Computed values

fluorine diffusion step in a-SiO2 (path O–Si⁴⁺–O, model E, site 37, θ(Si–O–Si) = 121° and 139°) in the -1 charge state | DFT-HSE06 | defect formation energy relative to the atom in c-Si and an equally charged host: -4.87 eV | reaction energy ΔE for the diffusion step: 0.612 eV
Si⁰ → Si²⁺ → O hop of B in Si(110)/SiO2 interface model E (entry 21, d_Si-Si = 2.37 Å, θ_Si-O-Si = 134°, q = +1) | DFT-HSE06 | defect formation energy relative to the atom in c-Si and an equally charged host: 0.965 eV | reaction energy ΔE for the diffusion step: 0.858 eV | hopping barrier: 2.19 eV